When Pb4NaSe5 (010) [#71] is calculated with r2SCAN+rVV10, the γ_surf is 0.4 J/m^2.

When Al3O3N (11-23) [#166] is calculated with r2SCAN meta-GGA (remark: may be polar), the γ_surf is 2.5 J/m^2.